{"formula": "Zn2SeO", "sg": "P-4m2", "xc": "DD-RSH-CAM", "calculated E_g [eV]": 1.96}